First-principles data

CuO (copper(II) oxide) [I4/m], neutral Cu vacancy (V_Cu), 32-atom cell, O-rich by DFT-HSE06 (remark: doubtful: it includes the strain energy of another functional's geometry) => formation energy E_f 0.01 eV